SrMgIn2O5 (P21/m)
functional: r²SCAN
calculated Eg: 1.02 eV